First-principles data

At the DFT (PBEsol) level, the band of the symmetric Ir-C stretch of CH bonded to two C and Ir (one mode per cell) at the reacting site after the step O-H* + Ir(MeCp)(chd) → O-Ir(chd)* + MeCpH (chd = 1,3-cyclohexadiene) on α-cristobalite SiO2(101) with 4.9 single silanols per nm² (1.6 nm² cell) (remark: the product may have lower forms) shows a mean length of the bonds involved in the stretch of 2.097 Å.